Simulation summary

compound & symmetry & theory & shear modulus (Hill average) [GPa] & Young's modulus (Hill average) [GPa] & elastic constant C11 [GPa] & elastic constant C12 [GPa] & elastic constant C13 [GPa] & elastic constant C33 [GPa] \\
\hline
In5As4Sb & R3m & PBEsol & 23.86 & 62.13 & 88.12 & 37.19 & 30.90 & 95.98 \\